DFT results

Calculations on Nb₂Co₃Zn₂ (R-3m) (ferromagnetic (10-10) planes stacked antiferromagnetically) with HISS (remark: doubtful: the cells may be in different spin or electronic states, so their differences needn't come from the stated change) yield a density of states within about 0.4 eV of the Fermi level of 0.341 states/eV per atom and a largest spin moment on one atom of 1.905 μB.
Calculations on Ta3Mn8Mg (P3m1) with GAM yield a density of states within about 0.4 eV of the Fermi level of 1.044 states/eV per atom, a spin polarisation near the Fermi level of 26.97 % and a largest spin moment on one atom of 1.814 μB.
Calculations on Pt₄Cu₅Al₃ (P3m1) (using the Ag₄Cu₅Al₃ cell parameters) with r2SCAN+rVV10 yield a density of states within about 0.4 eV of the Fermi level of 0.331 states/eV per atom.
With HSE03, we obtain for FeCoPd₄Ni₁₀ (C2/m) (under uniaxial strain of +1% in the [010] direction) a density of states within about 0.4 eV of the Fermi level of 0.381 states/eV per atom, a spin polarisation near the Fermi level of -42.27 % and a largest spin moment on one atom of 3.402 μB.
With AM05, we obtain for CdScPdNi (P4/nmm) a density of states within about 0.4 eV of the Fermi level of 0.479 states/eV per atom.
With AM05, we obtain for TaV₂Ni₆Mg₃ (Cmmm) a density of states within about 0.4 eV of the Fermi level of 0.789 states/eV per atom.
Calculations on TiPbC2 (P3m1) with r²SCAN yield a density of states within about 0.4 eV of the Fermi level of 0.245 states/eV per atom.
Calculations on NbWSe₅ (P2₁/m) (+1.6% (100) biaxial strain) with TM yield a density of states within about 0.4 eV of the Fermi level of 0.202 states/eV per atom.
Calculations on Sn₇Ge₆Si (R3m) with N12 yield a density of states within about 0.4 eV of the Fermi level of 0.089 states/eV per atom.
With LDA, we obtain for NiAuAgIn (I-4m2) (at 6 GPa) a density of states within about 0.4 eV of the Fermi level of 0.419 states/eV per atom.
Calculations on Ag12Al5Zn (P-62m) with r2SCAN+SOC yield a density of states within about 0.4 eV of the Fermi level of 0.200 states/eV per atom.
With r²SCAN, we obtain for Y₂BiTe (Imma) a density of states within about 0.4 eV of the Fermi level of 0.402 states/eV per atom and an energy relative to the R-3m order of -2.221 meV/atom.
With LAK, we obtain for NbWS₃Se (P3m1) a density of states within about 0.4 eV of the Fermi level of 0.368 states/eV per atom.
Calculations on CrPt12Zn3 (P4/mmm) (-1.5% biaxial strain in the (001) plane, other dimensions held) with HSE06 yield a density of states within about 0.4 eV of the Fermi level of 0.567 states/eV per atom, a spin polarisation near the Fermi level of 4.47 %, a largest spin moment on one atom of 3.037 μB, an energy relative to the unstrained cell of 10.99 meV/atom and a mean in-plane stress, positive in tension of -8.428 GPa.
With vdW-DF-C09, we obtain for C₁₀H₆Cl₂AgI₄N₂ (P-1) (using the C₁₀H₆Cl₂CuI₄N₂ cell parameters) a density of states within about 0.4 eV of the Fermi level of 0.115 states/eV per atom.
With OFR2, we obtain for ZrRhP (Pnma) a density of states within about 0.4 eV of the Fermi level of 0.261 states/eV per atom.
Calculations on La₄In₃ (R-3) with r²SCAN yield a density of states within about 0.4 eV of the Fermi level of 0.942 states/eV per atom, a shear modulus (Hill average) of 18.23 GPa, a Young's modulus (Hill average) of 48.04 GPa, an elastic constant C11 of 75.85 GPa, an elastic constant C12 of 34.32 GPa and an elastic constant C13 of 24.34 GPa.
With BEEF-vdW, we obtain for CrPt₃Te₈ (C2/m) a density of states within about 0.4 eV of the Fermi level of 0.334 states/eV per atom, a spin polarisation near the Fermi level of -0.71 % and a largest spin moment on one atom of 2.885 μB.
With PBEsol, we obtain for CrPd (P4/mmm) a density of states within about 0.4 eV of the Fermi level of 1.192 states/eV per atom, a shear modulus (Hill average) of 95.93 GPa, a Young's modulus (Hill average) of 235.6 GPa, a highest zone-centre vibration of the computed cell of 275.6 cm⁻¹, a largest spin moment on one atom of 2.196 μB and a magnetocrystalline anisotropy (positive for an easy axis) of 0.040 meV/atom.
With r²SCAN, we obtain for SnMoO₄ (I4₁md) a density of states within about 0.4 eV of the Fermi level of 0.157 states/eV per atom, a spin polarisation near the Fermi level of 99.40 % and a largest spin moment on one atom of 1.774 μB.
With HSE06, we obtain for Ti2Mo8AlNi (P-1) (at 9 GPa) a density of states within about 0.4 eV of the Fermi level of 0.660 states/eV per atom.
Calculations on ZrTiMo2Si2 (Pmn21) with MS0 yield a density of states within about 0.4 eV of the Fermi level of 0.461 states/eV per atom.
With LAK, we obtain for CoPt2Ni3Si6 (P4mm) (+0.5% uniaxial strain along [110]) a density of states within about 0.4 eV of the Fermi level of 0.230 states/eV per atom.
With N12, we obtain for Co₂Ru₄Ni₆Cu₃ (C2/m) (under uniaxial strain of -0.75% in the [010] direction) a density of states within about 0.4 eV of the Fermi level of 1.241 states/eV per atom, a spin polarisation near the Fermi level of -6.52 % and a largest spin moment on one atom of 0.600 μB.